Computed values

DFT-HSE06 gives the hafnium–magnesium complex (Hf_Si–Mg_Si) in β-N₄Si₃ (charge-state-specific ground-state geometry) (remark: not checked against measurements) a minimum principal component of the elastic dipole tensor, charge state -2, Fermi level at the valence band maximum (positive for expansion) of 20.3 eV, a P2 (principal elastic dipole components ordered P1 ≤ P2 ≤ P3, positive = expansive), q = -2, EF = E_VBM of 35.9 eV and a highest principal component of the elastic dipole tensor, P_max (charge state -2, Fermi level at the valence band maximum, positive for expansion of the host) of 45.5 eV.
DFT-HSE06 gives Fe on Y's site next to a vacancy of Y in cubic Y2O3 (Ia-3) (in the lowest form on its migration path) (remark: a rival form or path lies close; the supercell may bias an open shell's anisotropy; not checked against measurements) a minimum principal component of the elastic dipole tensor, charge state -3, Fermi level at the valence band maximum (positive for expansion) of -1.0 eV, a P2 (principal elastic dipole components ordered P1 ≤ P2 ≤ P3, positive = expansive), q = -3, EF = E_VBM of 3.6 eV and a highest principal component of the elastic dipole tensor, P_max (charge state -3, Fermi level at the valence band maximum, positive for expansion of the host) of 12.6 eV.
DD-r²SCAN predicts that the beryllium–hydrogen complex (Be_Si–Hᵢ) in 4H-CSi (charge-state-specific ground-state geometry) (remark: not checked against measurements) has a P_min (q = 0), lowest principal value of the elastic dipole tensor Pij (P > 0 for expansion) of -2.3 eV, an intermediate eigenvalue of the elastic dipole tensor in charge state 0 (positive for lattice expansion) of 3.7 eV and a maximum eigenvalue of the elastic dipole tensor Pij for q = 0 (positive = expansive) of 12.0 eV.
DFT-r2SCAN predicts that the zirconium–hydrogen complex (Zr_Si–Hᵢ) in quartz (O₂Si) (P3₂21) (charge-state-specific ground-state geometry) (remark: not checked against measurements) has a minimum principal component of the elastic dipole tensor, charge state +1, Fermi level at the valence band maximum (positive for expansion) of -1.5 eV, a P2 (principal elastic dipole components ordered P1 ≤ P2 ≤ P3, positive = expansive), q = +1, EF = E_VBM of 4.8 eV and a highest principal component of the elastic dipole tensor, P_max (charge state +1, Fermi level at the valence band maximum, positive for expansion of the host) of 9.5 eV.
DFT-HSE06 gives the calcium–zinc complex (Ca_Ga–Zn_Ga) in beta-Ga₂O₃ (C2/m) (charge-state-specific ground-state geometry) (remark: the pair may not be bound; not checked against measurements) a minimum principal component of the elastic dipole tensor, charge state -2, Fermi level at the valence band maximum (positive for expansion) of 17.2 eV, a P2 (principal elastic dipole components ordered P1 ≤ P2 ≤ P3, positive = expansive), q = -2, EF = E_VBM of 18.3 eV and a highest principal component of the elastic dipole tensor, P_max (charge state -2, Fermi level at the valence band maximum, positive for expansion of the host) of 20.7 eV.
DFT-HSE06 predicts that the nitrogen–vacancy complex (N_O–V_Al) in rhombohedral AlLaO₃ (charge-state-specific ground-state geometry) (remark: rough, as the host's stress is far from linear; the supercell may bias an open shell's anisotropy; not checked against measurements) has a minimum principal component of the elastic dipole tensor, charge state +1, Fermi level at the valence band maximum (positive for expansion) of 2.9 eV, a P2 (principal elastic dipole components ordered P1 ≤ P2 ≤ P3, positive = expansive), q = +1, EF = E_VBM of 5.2 eV and a highest principal component of the elastic dipole tensor, P_max (charge state +1, Fermi level at the valence band maximum, positive for expansion of the host) of 14.8 eV.
DD-r²SCAN gives the carbon–carbon complex (C_O–C_O) in alpha-Al₂O₃ (charge-state-specific ground-state geometry) (remark: not checked against measurements) a minimum principal component of the elastic dipole tensor, charge state +2, Fermi level at the valence band maximum (positive for expansion) of 8.0 eV, a P2 (principal elastic dipole components ordered P1 ≤ P2 ≤ P3, positive = expansive), q = +2, EF = E_VBM of 16.4 eV and a highest principal component of the elastic dipole tensor, P_max (charge state +2, Fermi level at the valence band maximum, positive for expansion of the host) of 33.0 eV.
DFT-HSE06 gives substitutional technetium on the germanium site in tetragonal GeO₂ (charge-state-specific ground-state geometry) (remark: the supercell may bias an open shell's anisotropy; not checked against measurements) a minimum principal component of the elastic dipole tensor, charge state +1, Fermi level at the valence band maximum (positive for expansion) of 4.5 eV, a P2 (principal elastic dipole components ordered P1 ≤ P2 ≤ P3, positive = expansive), q = +1, EF = E_VBM of 6.9 eV and a highest principal component of the elastic dipole tensor, P_max (charge state +1, Fermi level at the valence band maximum, positive for expansion of the host) of 11.7 eV.
DFT-HSE06 gives F on O's site next to Y on Hf's site in monoclinic HfO2 (P21/c) (in its lowest form at each charge) (remark: the supercell may bias an open shell's anisotropy; not checked against measurements) a minimum principal component of the elastic dipole tensor, charge state +1, Fermi level at the valence band maximum (positive for expansion) of 6.4 eV, a P2 (principal elastic dipole components ordered P1 ≤ P2 ≤ P3, positive = expansive), q = +1, EF = E_VBM of 10.3 eV and a highest principal component of the elastic dipole tensor, P_max (charge state +1, Fermi level at the valence band maximum, positive for expansion of the host) of 10.6 eV.
DFT-r2SCAN gives the calcium–magnesium complex (Ca_Ga–Mg_Ga) in alpha-GaN (charge-state-specific ground-state geometry) (remark: not checked against measurements) a minimum principal component of the elastic dipole tensor, charge state -1, Fermi level at the valence band maximum (positive for expansion) of 14.2 eV, a P2 (principal elastic dipole components ordered P1 ≤ P2 ≤ P3, positive = expansive), q = -1, EF = E_VBM of 17.7 eV and a highest principal component of the elastic dipole tensor, P_max (charge state -1, Fermi level at the valence band maximum, positive for expansion of the host) of 18.0 eV.
DFT-PBEsol gives the hafnium–vacancy complex (Hf_Sn–V_Sn) in cassiterite (O₂Sn) (ground-state configuration along the migration path) (remark: depends on the cell's size; not checked against measurements) a minimum principal component of the elastic dipole tensor, charge state -4, Fermi level at the valence band maximum (positive for expansion) of 12.0 eV, a P2 (principal elastic dipole components ordered P1 ≤ P2 ≤ P3, positive = expansive), q = -4, EF = E_VBM of 15.5 eV and a highest principal component of the elastic dipole tensor, P_max (charge state -4, Fermi level at the valence band maximum, positive for expansion of the host) of 16.7 eV.
DFT-r2SCAN predicts that the aluminum–gallium complex (Al_Zr–Ga_Zr) in m-O₂Zr (charge-state-specific ground-state geometry) (remark: not checked against measurements) has a P_min (q = 0), lowest principal value of the elastic dipole tensor Pij (P > 0 for expansion) of -13.2 eV, an intermediate eigenvalue of the elastic dipole tensor in charge state 0 (positive for lattice expansion) of -11.1 eV and a maximum eigenvalue of the elastic dipole tensor Pij for q = 0 (positive = expansive) of 1.7 eV.